First-principles data

compound & symmetry & system & theory & remark & result \\
\hline
4H-carborundum & P6$_3$mc & (As$_\text{Si}$–Mg$_\text{Si}$) defect complex, global-minimum configuration found for each charge state & HSE06 & its two charges lie on unlike sites or axes; not checked against measurements & transition level above the valence band top at a hydrostatic volume change of -1.5% (+1/0) 0.415 eV; transition level above the valence band top at a hydrostatic volume change of +1.5% (+1/0) 0.416 eV; transition level above the valence band top at -2% biaxial strain in the (001) plane (+1/0) 0.415 eV; transition level above the valence band top at +2% biaxial strain in the (001) plane (+1/0) 0.261 eV; transition level above the valence band top at -1% strain under uniaxial stress along [100] in the most favourable orientation (+1/0) 0.339 eV; transition level above the valence band top at +1% strain under uniaxial stress along [100] in the most favourable orientation (+1/0) 0.342 eV \\
ordered Hf$_{0.5}$Zr$_{0.5}$O$_2$ & Pc & (Ta$_\text{Hf}$–Y$_\text{Hf}$) defect complex, ordered alloy, ground-state structure in each charge state & HSE06 & the supercell may bias an open shell's anisotropy; its two charges lie on unlike sites or axes; not checked against measurements & transition level above the valence band top at a hydrostatic volume change of -1.5% (0/-1) 4.899 eV; transition level above the valence band top at a hydrostatic volume change of +1.5% (0/-1) 4.830 eV; transition level above the valence band top at -2% biaxial strain in the (001) plane (0/-1) 4.896 eV; transition level above the valence band top at +2% biaxial strain in the (001) plane (0/-1) 4.856 eV; transition level above the valence band top at -1% strain under uniaxial stress along [100] (0/-1) 4.841 eV; transition level above the valence band top at +1% strain under uniaxial stress along [100] (0/-1) 4.878 eV \\